* GaAs (gallium arsenide), interstitial Cl, charge state +1: PBEsol (remark: from a small supercell, whose images affect the defect strongly; rough, as an atom is too loosely held to be harmonic) on-site force constant of Cl along the softest direction 0.8 eV/Å², intermediate principal value of the onsite force-constant tensor Φii of the chlorine atom 5.0 eV/Å², Cl self-force constant along the stiffest principal axis 15.8 eV/Å²